Task: estimate the HSE06 result for FeCo5Te6 (R-3).
Answer: average DOS within approximately ±0.4 eV of the Fermi level 0.381 states/eV per atom

Q: What does HSE06 give for PdCd₃ (No. 69)?
A: The average DOS within approximately ±0.4 eV of the Fermi level is 0.246 states/eV per atom and the highest Γ-point phonon frequency of the simulation cell is 167.3 1/cm.

Task: estimate the PBEsol result for Mo2IrAl9 (P312).
Answer: average DOS within approximately ±0.4 eV of the Fermi level 0.334 states/eV per atom, Hill shear modulus 83.10 GPa, Young's modulus E in the Hill approximation 209.4 GPa, C11 240.7 GPa, C12 102.3 GPa and C13 86.78 GPa

Q: What does r²SCAN+rVV10 give for La₃Te₂S (No. 12)?
A: The average DOS within approximately ±0.4 eV of the Fermi level is 0.623 states/eV per atom.

Task: estimate the rev-vdW-DF2 result for Ca10MgCd (I4/mmm).
Answer: average DOS within approximately ±0.4 eV of the Fermi level 1.089 states/eV per atom

Task: estimate the PBEsol result for W₂GeP (No. 35).
Answer: average DOS within approximately ±0.4 eV of the Fermi level 0.349 states/eV per atom

Task: estimate the HISS result for Mg₂CdSc₆In₃ (No. 12) (+2.4% biaxial strain in the (100) plane, other dimensions held).
Answer: average DOS within approximately ±0.4 eV of the Fermi level 0.513 states/eV per atom, E_strained − E_unstrained 12.47 meV/atom and ⟨σ∥⟩ (tension positive) 3.513 GPa

Task: estimate the PBEsol result for BaAuGe3 (I4mm).
Answer: average DOS within approximately ±0.4 eV of the Fermi level 0.264 states/eV per atom, Hill shear modulus 36.44 GPa, Young's modulus E in the Hill approximation 93.72 GPa, C11 110.0 GPa, C12 62.61 GPa and C13 49.73 GPa

Task: estimate the BEEF-vdW result for Ba2Rh2Si5Ge (Amm2).
Answer: average DOS within approximately ±0.4 eV of the Fermi level 0.418 states/eV per atom and alloy formation enthalpy from the I4mm parent compounds BaRhGe₃ and BaRhSi₃ -5.023 meV/atom

Task: estimate the r²SCAN+rVV10 result for TiAu2 (I4/mmm).
Answer: average DOS within approximately ±0.4 eV of the Fermi level 0.498 states/eV per atom, spin polarisation of the electronic states near the Fermi level 42.74 % and maximum local spin moment 0.451 Bohr magnetons

Q: What does HSE06 give for Y₂ZnAl (No. 71)?
A: The average DOS within approximately ±0.4 eV of the Fermi level is 0.466 states/eV per atom.

Task: estimate the HSE06 result for Zr₄PbGe (No. 74).
Answer: average DOS within approximately ±0.4 eV of the Fermi level 0.605 states/eV per atom

Q: What does HISS give for CaZn (No. 123) (on the lattice of EuZn)?
A: The average DOS within approximately ±0.4 eV of the Fermi level is 0.580 states/eV per atom and the highest Γ-point phonon frequency of the simulation cell is 155.4 1/cm.

Task: estimate the r²SCAN+SOC result for Mg₄La₅Y₃ (No. 139).
Answer: average DOS within approximately ±0.4 eV of the Fermi level 1.157 states/eV per atom and alloy formation enthalpy from the P4/mmm parent compounds MgLa₂ and MgY₂ -2.631 meV/atom

Q: What does LDA give for Ta₂WN₃ (No. 155)?
A: The average DOS within approximately ±0.4 eV of the Fermi level is 0.329 states/eV per atom and the alloy formation enthalpy from the P6̄m2 parent compounds WN and TaN is -14.72 meV/atom.

Task: estimate the PBEsol result for Pd₂AuZn (No. 65).
Answer: average DOS within approximately ±0.4 eV of the Fermi level 0.298 states/eV per atom

Q: What does rev-vdW-DF2 give for AlPt (Pmma)?
A: The average DOS within approximately ±0.4 eV of the Fermi level is 0.322 states/eV per atom.

Q: What does HSE06 give for Ga (No. 2)?
A: The average DOS within approximately ±0.4 eV of the Fermi level is 0.316 states/eV per atom.

Q: What does LDA give for SrAuAg (No. 2)?
A: The average DOS within approximately ±0.4 eV of the Fermi level is 0.356 states/eV per atom.

Q: What does LDA give for Mo (No. 229)?
A: The average DOS within approximately ±0.4 eV of the Fermi level is 0.644 states/eV per atom, the Hill shear modulus is 128.0 GPa, the Young's modulus E in the Hill approximation is 335.2 GPa, the C11 is 513.1 GPa, the C12 is 182.1 GPa and the C44 is 107.7 GPa.
As measured, it has a shear modulus of 125.6 GPa, a Young's modulus of 343 GPa (single crystal or bulk), a C11 of 440.8 GPa (bcc, single crystal, 298 K), a C12 of 176 GPa (single crystal, 293 K, ultrasonic) and a C44 of 110 GPa (bcc, single crystal, 298 K).

Q: What does HSE06+D3(BJ) give for Zr₂Pt₂Se₇Te (No. 156) (+1% uniaxial strain along [1-100])?
A: The average DOS within approximately ±0.4 eV of the Fermi level is 0.157 states/eV per atom, the E_strained − E_unstrained is 0.835 meV/atom and the uniaxial stress σ (positive in tension) is 1.228 GPa.

Q: What does r2SCAN give for K₂AuCl₄ (No. 123) (remark: doubtful: a missing or small moment may come from starting with too little spin, or none)?
A: The average DOS within approximately ±0.4 eV of the Fermi level is 0.337 states/eV per atom.

Task: estimate the LDA result for WC-type ZrS (No. 187).
Answer: average DOS within approximately ±0.4 eV of the Fermi level 0.230 states/eV per atom

Q: What does LDA give for MnRu (No. 123)?
A: The average DOS within approximately ±0.4 eV of the Fermi level is 1.254 states/eV per atom and the maximum local spin moment is 1.212 Bohr magnetons.